DFT results

## orthorhombic Ga$_3$PAs$_2$ (110) (Cmc2$_1$), film 11.6 angstroms in thickness
BEEF-vdW results
remark: doubtful: it includes the strain energy of another functional's geometry
surface energy: 0.58 J/m2

## tetragonal Zn$_3$Mg$_2$Te$_5$ (100) (I$\bar{4}$m2), film 6.6 angstroms in thickness
PET-OMat-S (machine-learned potential) results
surface energy: 0.28 J/m2

## orthorhombic WV$_2$TiN$_2$ (100) (Imm2), film 3.9 angstroms in thickness
SCAN+rVV10 results
remark: doubtful: it includes the strain energy of another functional's geometry
surface energy: 2.15 J/m2

## tetragonal TaHfScO$_6$ (100) (P4$_2$nm), film 4.8 angstroms in thickness
GGA-PBEsol results
surface energy: 1.18 J/m2

## GaBN2 (P3m1), (11-20) surface, 5.7 Å film
SevenNet-0 (machine-learned potential) results
surface energy: -0.12 J/m2

## tetragonal WLiRbO$_4$ (100) (I$\bar{4}$), film 5.8 angstroms in thickness
r²SCAN results
surface energy: 0.29 J/m2

## trigonal ZrLaSbO$_6$ (11$\bar{2}$0) (P312), film 8.1 angstroms in thickness
MACE-MPA-0 (machine-learned potential) results
surface energy: 1.07 J/m2

## monoclinic Ru$_2$Si (001) (C2/m), film 5.4 angstroms in thickness
HSE12s results
remark: doubtful: it includes the strain energy of another functional's geometry
surface energy: 2.48 J/m2

## CsCu2Cl2I (P21/m), (100) surface, 14.1 Å film
GAM results
remark: doubtful: it includes the strain energy of another functional's geometry
surface energy: 0.13 J/m2

## orthorhombic KCsC$_2$ (010) (Pnma), film 8.8 angstroms in thickness
HSE results
surface energy: 0.26 J/m2

## trigonal MoNbTi (11$\bar{2}$0) (P3m1), film 11.2 angstroms in thickness
HSE results
remark: doubtful: it includes the strain energy of another functional's geometry
surface energy: 2.44 J/m2

## InGa4Al (C2/m), (010) surface, 9.6 Å film
GGA-PBEsol results
surface energy: 0.57 J/m2

## hexagonal CuPt$_3$Sc$_3$Ge$_2$ (10$\bar{1}$0) (P$\bar{6}$2m), film 17.0 angstroms in thickness
r2SCAN+SOC results
remark: doubtful: it includes the strain energy of another functional's geometry
surface energy: 1.82 J/m2

## TaIr5 (Cmmm), (100) surface, 3.9 Å film
MS0 results
remark: doubtful: it includes the strain energy of another functional's geometry
surface energy: 3.46 J/m2

## Zr2TaFe (P4mm), (110) surface, 6.6 Å film
PET-OMat-S (machine-learned potential) results
surface energy: 1.59 J/m2

## tetragonal SnNb$_2$ (001) (I4/mmm), film 13.6 angstroms in thickness
MACE-MPA-0 (machine-learned potential) results
surface energy: 2.75 J/m2

## NiAs-type BaO (10$\bar{1}$0), film 6.5 angstroms in thickness
GGA-PBEsol results
surface energy: 0.60 J/m2

## tetragonal ZnPt$_5$Rh$_4$ (110) (P4/mmm), film 5.8 angstroms in thickness
PET-OMat-S (machine-learned potential) results
surface energy: 2.03 J/m2

## orthorhombic InAg$_5$Au$_6$ (001) (Immm), film 6.1 angstroms in thickness
HSEsol results
remark: doubtful: it includes the strain energy of another functional's geometry
surface energy: 1.18 J/m2

## tetragonal Al$_4$Ni (110) (I4/mmm), film 5.9 angstroms in thickness
GGA-PBEsol results
surface energy: 1.44 J/m2

## rhombohedral BiAlS$_2$ (11$\bar{2}$0) (R$\bar{3}$m), film 8.7 angstroms in thickness
GGA-PBEsol results
surface energy: 0.60 J/m2

## tetragonal Cd$_5$SSe$_4$ (100) (I$\bar{4}$m2), film 6.4 angstroms in thickness
HSE results
surface energy: 0.36 J/m2

## RbKC2 (Pnma), (010) surface, 14.3 Å film
HISS results
remark: doubtful: it includes the strain energy of another functional's geometry
surface energy: 0.26 J/m2

## monoclinic RuTi$_3$Zr$_2$N$_6$ (010) (C2/m), film 9.2 angstroms in thickness
SG4 results
remark: doubtful: it includes the strain energy of another functional's geometry
surface energy: 2.59 J/m2

## KHBr2 (P63/mmc), (11-20) surface, 12.8 Å film
HSE results
surface energy: 0.10 J/m2

## trigonal SnCa$_2$Te$_3$ (11$\bar{2}$0) (P$\bar{3}$m1), film 13.4 angstroms in thickness
MS1 results
remark: doubtful: it includes the strain energy of another functional's geometry
surface energy: 0.47 J/m2

## α-quartz GeO$_2$ (10$\bar{1}$1) (P3$_1$21), film 10.3 angstroms in thickness
HISS results
remark: doubtful: it includes the strain energy of another functional's geometry
surface energy: 1.56 J/m2

## CrRh2 (Cmcm), (010) surface, 13.7 Å film
r2SCAN+rVV10 results
surface energy: 3.41 J/m2

## wolframite-type TaScO$_4$ (110), film 11.0 angstroms in thickness
r²SCAN results
surface energy: 1.61 J/m2

## monoclinic Al$_5$P$_2$As$_2$Sb (010) (Cm), film 4.0 angstroms in thickness
HSE12s results
remark: doubtful: it includes the strain energy of another functional's geometry
surface energy: 0.66 J/m2

## orthorhombic CoLaC$_2$ (010) (Amm2), film 11.3 angstroms in thickness
SevenNet-l3i5 (machine-learned potential) results
surface energy: 1.53 J/m2

## tetragonal Nb$_4$N$_5$ (110) (I4/m), film 14.5 angstroms in thickness
DFT-LDA results
remark: doubtful: it includes the strain energy of another functional's geometry
surface energy: 2.72 J/m2